gaseous Ru(NH2)2, name: diamidoruthenium
functional: ωB97M-V//ωB97X-D3(BJ)
remark: a ground state's spin is unsure
ground-state spin multiplicity: 3

a shorted capacitor of wurtzite Ga0.67Sc0.33N (0001) between Nb-ended NbN(111) electrodes, 8 cation planes thick, ordered alloy with zigzag chains of the rarer cation, rock-salt NbN strained to fit the film, abrupt single-domain model, planes counted from the interface that the polarization points away from
functional: r²SCAN+rVV10
remark: not checked against measurements; the electrode is strained by up to 6.2%
density of states at the Fermi level in cation plane 1: 0.045 per eV per cation
density of states at the Fermi level in cation plane 2: 0.0037 per eV per cation
density of states at the Fermi level in cation plane 3: 0.00061 per eV per cation
density of states at the Fermi level in cation plane 4: 0.00010 per eV per cation
density of states at the Fermi level in cation plane 5: 0.00026 per eV per cation
density of states at the Fermi level in cation plane 6: 0.0024 per eV per cation

wurtzite-structure AlN with 8.33% of its cation sites occupied by Lu, (0001) epitaxial film, biaxial strain of -1%, alloy modelled by one Al44Lu4N48 SQS, spatially uniform P reversal passing through hexagonal BN-like layers
functional: HSE06 on r²SCAN+rVV10 geometries
remark: not checked against measurements
switching barrier: 481.3 meV per formula unit

amorphous 1:3:2 indium-gallium-zinc oxide, Ga atom (neighbours O at 1.82, 1.89, 1.89 and 1.91 Å; nearest metal Zn at 2.76 Å; 2.76 Å from the defect) at interstitial H (charge 0; as H on metal; nearest metals Zn at 1.7 Å, Ga at 2.8 Å, Ga at 2.8 Å, Zn at 3.0 Å and Zn at 3.1 Å)
functional: HSE06 on r²SCAN geometries
remark: a learned potential made the glass; the structure isn't a minimum in HSE06; this form is never the stable one in HSE06
net s spin on the atom (in its PAW sphere): -0.001 electrons
net p spin on the atom (in its PAW sphere): -0.002 electrons
net d spin on the atom (in its PAW sphere): 0.000 electrons

amorphous 3:1:1 indium-gallium-zinc oxide, O atom (neighbours In at 2.07 Å (which has 5 O), In at 2.10 Å (5 O), In at 2.24 Å (6 O), In at 2.33 Å (6 O)), melt-quench model no. 1, without defects, 1 eV smearing, energy calibration from the experimental ZnO peak position
functional: r²SCAN with a full core hole
remark: such values missed their lab check; a learned potential made the glass
onset of the O K-edge absorption (where the cross-section reaches 0.25 Mb): 531.61 eV
centroid of the O K-edge absorption (over 528 to 548 eV): 538.41 eV
peak energy of the O K-edge absorption (1st of 2 peaks): 533.5 eV
peak energy of the O K-edge absorption (2nd of 2 peaks): 538.1 eV

oxygen vacancy near the a-HfO2/a-InGaZn4O7 interface, depth in a-InGaZn4O7 = 2.7 Å, relative to interface 1
functional: HISS
remark: one site in one model; one charge is only metastable; the glass itself may hold the carrier; includes a wider rearrangement of the stack; a lower structure may be missing; the same calculation in HSE06 missed its lab check
transition level above valence band of amorphous InGaZn4O7 (+2/+1): 4.22 eV
transition level above valence band of amorphous InGaZn4O7 (+2/0): 3.50 eV

bare Mo(110), reaction Mo(C6H6)2 → C12H11Mo* + H* (by C-H scission), 1.12 nm² cell
functional: rev-vdW-DF2//r²SCAN+rVV10
remark: not checked against measurements; a structure isn't fully relaxed
reaction energy (from the separated reactants to the adsorbed products, with the surface annealed): -3.96 eV

RhCl(PF3) adsorbed on CO-precovered Rh(111) with 4.0 CO per nm², surface cell area 1.01 nm²
functional: rev-vdW-DF2
net Bader charge on the adsorbate: -0.15 e
work function change on adsorption: -0.32 eV
highest harmonic wavenumber of the adsorbate: 819 cm-1

isolated Co_ad on H:Si(100)-(2×1) (one Si–H bond per dimer atom)
functional: transition-state theory on PBEsol with r²SCAN+rVV10's prefactor
remark: the same calculation in r2SCAN+rVV10 missed its lab check on barriers; it lies within the top layers, so is no ordinary adatom
rate per path of hopping in the easiest direction (25 °C): 3.8e-19 s⁻¹
rate per path of hopping in the easiest direction (100 °C): 8.5e-13 s⁻¹
rate per path of hopping in the easiest direction (250 °C): 1.5e-05 s⁻¹
rate per path of hopping in the easiest direction (400 °C): 0.16 s⁻¹

Si-doped t-Hf0.5Zr0.5O2 (P42/nmc, 6.25% Si on cation sites), +1% biaxial strain relative to the polar phase's (111) plane, lowest-energy orientation for this phase, one Hf15Zr15Si2O64 SQS cell
functional: GGA-PBEsol
remark: not checked against measurements; the tetragonal cell is distorted, and is tetragonal only on average
shortest edge of the pseudocubic cell: 5.026 Å
middle edge of the pseudocubic cell: 5.107 Å
longest edge of the pseudocubic cell: 5.189 Å

bare TiN(100), reaction HfCp(NMe2)3 → C11H22HfN3* + H* (by C-H scission, with the H going to the surface's N; HfCp(NMe2)3 = (cyclopentadienyl)tris(dimethylamido)hafnium), 1.16 nm² cell, gas at 10 Pa
functional: transition-state theory on optB88-vdW//r²SCAN+rVV10
remark: r2SCAN+rVV10 missed its lab check on sticking probabilities; crowded by its periodic images; the product can fall back, so it assumes a further step that takes 1 s; with estimated vibrations
log10 of the net rate per site in s⁻¹, ignoring competing reactions (150 °C): -12.8
log10 of the net rate per site in s⁻¹, ignoring competing reactions (250 °C): -11.9
log10 of the net rate per site in s⁻¹, ignoring competing reactions (350 °C): -13.1
log10 of the net rate per site in s⁻¹, ignoring competing reactions (450 °C): -14.0

the aqueous cleavage of the B-O bond of B(OH)2-OPO(OH)2 (a cluster model of borophosphosilicate glass) by OH⁻, 3 further explicit waters, etchant at 1 mol/L, associative path
functional: DLPNO-CCSD(T)/CBS//B3LYP-D4 plus ωB97M-V/SMD solvation
remark: this method missed its lab check
Gibbs energy barrier at 25 °C (largest rise from the reactants or any minimum reached first): 26.6 kJ/mol
log10 of the Eyring rate per bond in s⁻¹ (25 °C, 1 mol/L of etchant): 8.1

bare NiAl(110) surface, C atom (bonded to 2 H, O and C) of intact adsorbed EtOH, adsorbed at an areal density of 1.08/nm²
functional: RPBE ΔSCF on r²SCAN+rVV10 geometries
remark: not checked against measurements; the hole is probably overscreened in this small cell
core-level C 1s binding-energy shift (relative to C bonded to 2 H, O and C in gaseous EtOH, after adding the adsorbate-free surface's work function): -0.71 eV

reaction Ta(N(CH3)2)* → Ta(CH3NCH2)* + H* on Al-terminated Al3Ta(110)
functional: harmonic transition-state theory on RPBE//rev-vdW-DF2
remark: the barrier may be too low, as DFT didn't follow the whole path
log10 of the forward rate constant in s⁻¹ (200 °C): 3.5
log10 of the forward rate constant in s⁻¹ (300 °C): 4.9
log10 of the forward rate constant in s⁻¹ (400 °C): 5.9
log10 of the backward rate constant in s⁻¹ (300 °C, per site at unit coverages): 11.4

amorphous hydrogenated silicon carbide (a-SiC:H) containing 42 at.% hydrogen (Si40C44H60 model), one H2 molecule, solute at rest in its lowest-energy site in one amorphous cell, centred 2.37 Å from the nearest atom of the solute-free host, minimum solute–host separation r(H–H) = 2.32 Å
functional: r²SCAN+rVV10
remark: the glass is a bond-switching model
Bader charge of the molecule: 0.00 e
bond length in the molecule: 0.747 Å
largest displacement of an atom of the glass: 0.03 Å
strain energy of the glass: 0.00 eV

clean α-Al2O3(0001), N atom (in C9H24HfN3; bonded to 2 C and Hf, and to Al of the surface; one of 2 alike) of the adsorbed product of the step Hf(NEtMe)4 → Hf(NEtMe)3* + NEtMe*, adsorbed at an areal density of 0.73/nm²
functional: r²SCAN ΔSCF on r²SCAN+rVV10 geometries
remark: its lab check passed, but had no case like this; the product may have lower forms
core-level N 1s binding energy (from the vacuum level of the adsorbate-free surface, calibrated to one measured line): 403.53 eV

PtF adsorbed on Si-terminated PtSi(011) (axes b < a < c)
functional: optB88-vdW//rev-vdW-DF2
remark: the same calculation in rev-vdW-DF2 missed its lab check; some starts fell apart, so it may be short-lived
formation energy (against Pt(s), HF(g) and H2(g)): 0.24 eV

CH3CCH on Co(0001)
functional: optB88-vdW//rev-vdW-DF2
remark: the same calculation in rev-vdW-DF2 missed its lab check on binding energies
harmonic free energy of adsorption at 10 Pa (200 °C): -1.37 eV
harmonic free energy of adsorption at 10 Pa (300 °C): -1.10 eV
harmonic free energy of adsorption at 10 Pa (400 °C): -0.84 eV

neutral Mg atom interacting with a neutral Os atom in vacuum, lowest-energy electronic state found
functional: scalar-relativistic r²SCAN
highest occupied orbital energy (0.25 Å apart): -6.43 eV
highest occupied orbital energy (0.3 Å apart): -6.51 eV
highest occupied orbital energy (0.35 Å apart): -6.65 eV
highest occupied orbital energy (0.4 Å apart): -6.73 eV
highest occupied orbital energy (0.45 Å apart): -6.11 eV
highest occupied orbital energy (0.5 Å apart): -5.99 eV

AlMeCl2 adsorbed on β-Si3N4(0001) with 6.0 NH2 and 6.0 NH per nm², coverage 0.67 × 10¹⁴ cm⁻², molecular state
functional: rev-vdW-DF2//r²SCAN+rVV10
remark: not checked against measurements; counts from the monomer, though the vapour can be largely dimers
adsorption energy (negative if bound): -1.87 eV

the gas-phase dissociative electron attachment e⁻ + IrOCl4 → IrOCl3⁻ + Cl
functional: B2GP-PLYP-D3(BJ)//ωB97X-D3(BJ)
remark: not checked against measurements; a ground state's spin is unsure; spin-contaminated
thermochemical threshold energy at 0 K: -2.13 eV

missing oxygen atom in amorphous In-Ga-Zn oxide with In, Ga and Zn in the atomic ratio 5:1:3, Fermi level at the conduction band minimum (CBM), statistics over 22 possible electron trap sites
functional: r²SCAN
remark: a learned potential made the glass; not checked against measurements
share of sites whose stable charge is +2: 100 %

reaction cyclo[CH(Si)CHCHCHCH]* → (Cp)* + Si* on Si-terminated TiSi(210) (axes b < c < a)
functional: harmonic transition-state theory on r²SCAN+rVV10//rev-vdW-DF2
remark: the same calculation in rev-vdW-DF2 missed its lab check on barriers; the saddle has no imaginary mode on a rigid slab; the saddle is mainly another motion than the bond's breaking
log10 of the forward rate constant in s⁻¹ (200 °C): 6.9
log10 of the forward rate constant in s⁻¹ (300 °C): 8.0
log10 of the forward rate constant in s⁻¹ (400 °C): 8.8
log10 of the backward rate constant in s⁻¹ (300 °C, per site at unit coverages): 2.8

otherwise chlorine-covered germanium (001)-(2×1) surface, reaction SiH3CH3(g) → SiH2CH3* + H* (dissociative adsorption) at the two atoms of one dimer (bare Ge and bare Ge), 2.56 nm² surface cell
functional: RPBE//r²SCAN+rVV10
remark: r2SCAN+rVV10 missed its lab check on barriers
activation barrier (from the adsorbed state): 0.60 eV
transition-state energy (relative to the separated reactants): 0.63 eV
reverse barrier: 1.46 eV

the reaction Al(CH3)Cl2* → Al(CH3)Cl* + Cl* on Al/Sc-terminated Al3Sc(111)
functional: r²SCAN+rVV10//rev-vdW-DF2
remark: this method puts whole depositions too far uphill
reaction energy (each species adsorbed separately): -0.25 eV

gaseous SnI⁺, singlet, cation of: tin monoiodide
functional: ωB97X-D3(BJ)
Hirshfeld charge on the Sn atom: 0.85 e
Hirshfeld charge on the I atom: 0.15 e

gas-phase dissociative electron attachment e⁻ + HfCpF2 → HfCpF + F⁻
functional: PBE0-D3(BJ)//ωB97X-D3(BJ)
remark: not checked against measurements
thermochemical threshold energy at 0 K: 3.46 eV

inward diffusion of O at the Cu(100) surface, 1.7 O atoms/nm², from its most stable site on the surface to that up to 2.15 Å deep
functional: r²SCAN+rVV10 + harmonic transition-state theory on rescaled rev-vdW-DF2 geometries and vibrations
log10 of the rate constant in s⁻¹ (200 °C): -15.3
log10 of the rate constant in s⁻¹ (300 °C): -10.4
log10 of the rate constant in s⁻¹ (400 °C): -7.0

Ni-terminated δ-Ni2Si(001) with a flat, clean surface, cut with its top layer 0.64 Å above the next (Si) layer, primitive surface cell
functional: r²SCAN
remark: not checked against measurements
fraction of electrons reflected into another band: 0.15

wurtzite-structure GaN with 8.33% of its cation sites occupied by Gd, (0001) growth plane, +3% biaxial strain, disorder represented by a single quasi-random Ga44Gd4N48 supercell
functional: GGA-PBEsol
remark: not checked against measurements
lattice constant a: 3.336 Å
lattice constant c: 5.128 Å

gas-phase dissociation InMe2(acac) → InMe(acac) + CH3, acac: acetylacetonato
functional: PBE0-D3(BJ)//ωB97X-D3(BJ)
remark: not checked against measurements
bond dissociation energy at 0 K: 2.72 eV

B at the Ir(111)/β-Si3N4(0001) coincidence interface, one solute atom per 1.60 nm², with Si3N4 strained 3.2% and 3.2% to fit a 25:3 surface-cell match at 30° rotation
functional: RPBE
remark: not checked against measurements; an idealized interface, with no sites tried inside the Si3N4
segregation energy from an interstitial site in bulk Ir (negative if bound) (most stable site): -2.38 eV